First-principles data

When a tetragonal strontium palladium oxide SrPdO2(001) slab in P4/mmm, No. 123 is calculated with r2SCAN meta-GGA, the E_surf is 1.01 J m-2.